DFT results

crystal  space group  system  functional  remark  result
amorphous In-Ga-O with In:Ga = 1:1  -  In atom (bonded to 6 O; 3.42 Å from the defect) at interstitial H (charge -1; as a hydroxyl; nearest metals Ga at 2.5 Å, In at 2.6 Å, Ga at 2.8 Å, In at 3.2 Å and In at 3.3 Å)  LAK on r²SCAN geometries  such values missed their lab check, which had only other elements; a learned potential made the glass; metals trap two of the electrons, and in HSE06 such forms are almost never as stable as charge +1  indium-115 quadrupolar coupling C_Q 252 MHz
CCCC(CF)O on Al-terminated θ-CuAl2(001)  -  -  rev-vdW-DF2  the surface itself rearranges  total net Bader charge summed over the adsorbate atoms -4.00 e; Δφ on adsorption at 1.46 nm² per adsorbate 0.40 eV; highest harmonic vibrational frequency of the adsorbate 1917 1/cm
Cu5Sn2S7  C2  crystal structure from r²SCAN, cell edges b, c, a in order of increasing length  r²SCAN + spin-orbit coupling  -  average Fermi velocity 3.03 ×10⁵ m/s
tetragonal (P42/nmc) Hf0.5Zr0.5O2 with Be on 3.12% of the cation sites and compensating vacancies on 1.56% of the O sites  -  clamped to the polar phase's (001) plane at 0% biaxial strain, in its own lowest orientation, one quasi-random Zr16Hf15BeO63 cell  r²SCAN+rVV10  this method missed its lab check; the tetragonal cell is distorted, and is tetragonal only on average  ⟨ε^S⟩, static relative permittivity 33.2; out-of-plane static dielectric constant (constant strain, c axis in plane) 38.4; lowest eigenvalue of the clamped static dielectric tensor 19.2; middle eigenvalue of the static dielectric tensor at fixed strain 37.4; highest principal static relative permittivity at constant strain 42.9
gas-phase oxidative addition Pt(acac)2 + H2O → PtH(acac)2(OH)  -  acac: acetylacetonate  ωB97X-D3(BJ)  -  atomic charge of Pt in the first reactant from Hirshfeld population analysis 0.34 e; r(O-H) for the reacting bond of reactant 2 0.96 Å; O–H Mayer bond order in the second reactant (reacting bond) 1.00; O Hirshfeld charge (reactant 2) -0.33 e
zinc-blende Si0.5Ge0.5  -  point defect Fe(i), an ordered alloy, charge +1, spin 3/2, about C3v symmetry, nucleus: Ge with 4 Si at 2.40 to 2.47 Å and 1 Fe at 2.78 Å, 2.78 Å from the atom with the most spin, mean of 3 alike  r²SCAN on HSE06 geometries  the isotropic part lacks core polarization  isotropic component of the germanium-73 hyperfine tensor -3.63 MHz; ⁷³Ge dipolar hyperfine constant T (A∥ = a_iso + 2T) -0.59 MHz
amorphous mixed oxide of indium, gallium and zinc in the atomic proportions 3:1:1  -  In atom (with a share of the trapped electrons; neighbours O at 2.01, 2.15, 2.17 and 2.36 Å; nearest metal Ga at 2.63 Å; 1.63 Å from the defect) at an O vacancy holding one H (charge -1; as H on metal; the missing O was bonded to 2 In and 2 Zn; nearest metals Ga at 1.6 Å, In at 1.6 Å, Zn at 2.1 Å, Ga at 3.2 Å and Zn at 3.4 Å)  r2SCAN meta-GGA  such values missed their lab check, which had only other elements; a learned potential made the glass; it may ionize in a larger cell; metals trap two of the electrons, and in HSE06 such forms are almost never as stable as charge +1  indium-115 quadrupolar coupling C_Q 201 MHz; quadrupolar asymmetry 0.56
amorphous In-Ga-Zn oxide (In:Ga:Zn = 1:2:1)  -  Ga atom (bonded to 4 O; 3.41 Å from the defect) at an O vacancy (charge +2; the missing O was bonded to 3 Ga; nearest metals Ga at 2.5 Å, Ga at 2.7 Å, Ga at 3.3 Å, Zn at 3.3 Å and Zn at 3.4 Å)  LAK on r²SCAN geometries  such values missed their lab check; a learned potential made the glass; includes a lasting rearrangement of the glass  ⁷¹Ga quadrupole coupling C_Q (eQV_zz/h) -21.7 MHz
interstitial N at the coincidence interface of RuAl(110) with Ta-terminated WC-type TaN(0001)  -  one solute atom per 1.51 nm², matched at 6:10 surface cells, rotated by 24.7°, TaN strained by 1.6% and -0.5%  r2SCAN meta-GGA  not checked against measurements; an idealized interface, with no sites tried inside the TaN; its electronic state is unsure; the host has moments that may be an artifact; the conductor would break within itself first  energy to move a solute from an interstitial site in bulk RuAl to the TaN fracture surface (negative if bound) -3.36 eV
hydroxylated monoclinic HfO2(-111), with 2.3 terminal OH and 2.3 bridging OH per nm²  -  surface O atom (bonded to 2 Hf, and to Hf of the adsorbate; 0.7 Å below the adsorbate-free surface's top heavy atom) beside the adsorbed product of the step O-H* + O-Hf(NMe2)3* → (O)2Hf(NMe2)2* + HNMe2 (earlier: Hf(NMe2)4 binds at O-H and loses NMe2 as HNMe2), coverage 0.76 per nm²  r²SCAN ΔSCF on r²SCAN+rVV10 geometries  its lab check passed, but had no case like this; the product may have lower forms  EB(O 1s) (adsorbate-free surface E_vac = 0, calibrated to one experimental line) 534.78 eV; ΔEB(O 1s) relative to the substrate line -0.42 eV; O 1s CLS in the initial-state approximation, relative to the substrate peak -0.54 eV; final-state term of ΔEB(O 1s) relative to the substrate peak 0.12 eV
gas-phase EI fragmentation pathway ReOF5 + e⁻ → ReOF4 + F⁺ + 2e⁻  -  -  B2GP-PLYP-D3(BJ)//ωB97X-D3(BJ)  not checked against measurements  thermochemical threshold at 0 K 20.27 eV
h-BN-like layered hexagonal GaN (layers held flat)  -  in-plane lattice fixed to that of wurtzite (0001) at -1% biaxial strain  DFT-LDA  not checked against measurements  unit-cell parameter a 3.121 Å; lattice constant c 5.116 Å
α-Si3N4  -  point defect Pb(Si), Wyckoff position 6c, 4-fold coordinated by N, mean distance 1.74 Å, elemental reservoirs  rev-vdW-DF2 with HSE06 band edges  not converged with the cell's size; not checked against measurements  defect formation energy at mid-gap 7.04 eV; lowest-formation-energy charge state at midgap -2 e
Ir  Fm-3m  interstitial B, under 1 bar each of B2H6 and H2, if no compound forms  RPBE on rescaled r²SCAN geometries  the same calculation in r2SCAN missed its lab check on heats of solution  common logarithm of the equilibrium B-to-host atom ratio in solid solution at 100 °C -5.2
the gas-phase ion-pair formation e⁻ + Ir(SiH3)(CO) → Ir(SiH3)⁻ + CO⁺ + e⁻  -  -  PBE0-D3(BJ)//ωB97X-D3(BJ)  not checked against measurements  thermochemical threshold at 0 K 14.79 eV
initially unpassivated ruthenium (0001) surface with sulfur adsorbed to an areal density of 7.9 atoms/nm²  -  reaction H2S(g) → S(surface) + H2(g), surface area of 0.76 nm² per cell  RPBE//r²SCAN+rVV10  r2SCAN+rVV10 missed its lab check  ΔEr averaged over coverage from 0 to this value -1.65 eV